V4Ru4Ni5 [I4/m], (101) surface, 10.4 Å film by HISS → computed band-gap energy 0.00 eV
TiTaCN [R3m], (11-20) surface, 6.1 Å film by hybrid DFT (HSE06) → computed band-gap energy 0.00 eV
La3ZnAl3Si2 [P-62m], (10-10) surface, 18.7 Å film by hybrid DFT (HSE06) → computed band-gap energy 0.00 eV
SbAsAg₂Se₄ [P2/m] by hybrid DFT (HSE06) → computed band-gap energy 0.00 eV